{"compound": "Ta6Au3N2", "space_group": "P-31m", "method": "r²SCAN", "enthalpy of formation [eV per atom]": -0.5}
{"compound": "zircon-type NbBO4(101)", "method": "r²SCAN", "IP [eV]": 7.5}
{"compound": "Zn2PtO4(001)", "space_group": "Cmm2", "method": "r²SCAN", "remark": "may be polar", "specific surface energy [J/m²]": 1.4}
{"compound": "Ba7Ta8O24", "space_group": "I4/mmm", "method": "r²SCAN", "modulus of rigidity (G) [GPa]": 107, "elastic modulus [GPa]": 273}
{"compound": "barium cuprate (BaCuO2)", "space_group": "P42/mmc", "method": "r²SCAN+U", "maximum local magnetic moment [μB]": 0.51, "μ_0M_s [T]": 0.00, "energy change from FM to the most stable non-FM ordering [meV per magnetic atom]": -99.9}
{"compound": "NiPtO3(01-12)", "space_group": "R-3", "system": "on: cation, u: Ni 6", "method": "r²SCAN+U with 6 eV on Ni", "remark": "with the H2O split", "energy of adsorption of H2O at a metal or metalloid ion site [eV]": -1.91}
{"compound": "Cs24Sn7Sb2Te23", "space_group": "P1", "method": "HSEsol", "atomic volume [A^3/atom]": 46}
{"compound": "Cs2BaF4", "space_group": "I4/mmm", "method": "TDDFT on the F centre (PBE0, in an embedded cluster)", "mean F-center absorption energy (TDDFT) [eV]": 2.02, "TDDFT transition energy of the lowest F-center sub-band [eV]": 1.84, "TD-DFT splitting of the F-centre absorption band [eV]": 0.56}
{"compound": "Sb2SiO5", "space_group": "Cmc21", "method": "HSE06", "calculated smallest direct gap [eV]": 5.00, "bandgap calculated with spin–orbit coupling (SOC) [eV]": 4.45, "density [g/cc]": 3.59, "formation energy with respect to competing phases [meV atom⁻¹]": 44}
{"compound": "HfRuIrIn", "space_group": "P42/mmc", "system": "interstitial H", "method": "r²SCAN", "binding energy (BE) of one additional H atom [eV]": -0.32, "excess volume of the cell with one added H atom over the pristine cell [Å³]": 3.0, "change in total cell magnetisation on addition of one hydrogen atom [μB]": 0.00}
{"compound": "GaSi3C3N(11-20)", "space_group": "R3m", "method": "r²SCAN", "specific surface energy [J/m²]": 2.8}
{"compound": "Sc10Zr5Ru10Ag9Si", "space_group": "I4", "method": "PBEsol", "bulk elastic modulus [GPa]": 142}
{"compound": "ordered Hf0.5Zr0.5Ag", "space_group": "P4mm", "method": "r²SCAN", "modulus of rigidity (G) [GPa]": 53, "elastic modulus [GPa]": 138}
{"compound": "Zn15SnP8N24", "space_group": "P1", "method": "r²SCANh", "enthalpy of formation [eV per atom]": -0.5}
{"compound": "chalcopyrite lithium aluminum ditelluride(110)", "method": "r²SCAN", "IP [eV]": 6.0}
{"compound": "aluminum monophosphide (AlP)", "space_group": "Pbam", "system": "(010)-oriented surface", "method": "r²SCAN", "specific surface energy [J/m²]": 0.5}